First-principles data

compound; case; method; remark; ¹⁷O quadrupolar coupling constant C_Q [MHz]
amorphous InGaZnO4 (cooled at 3 K/ps); "O atom (bonded to 1 In and 2 Ga; 3.04 Å from the defect) at an O vacancy holding one H (charge +1; as H on metal; the missing O was bonded to 1 In, 1 Ga and 1 Zn; nearest metals In at 1.7 Å, Ga at 2.1 Å, Zn at 2.2 Å, Zn at 2.8 Å and Ga at 3.0 Å)"; LAK on r2SCAN geometries; "such values missed their lab check; a learned potential made the glass"; 4.31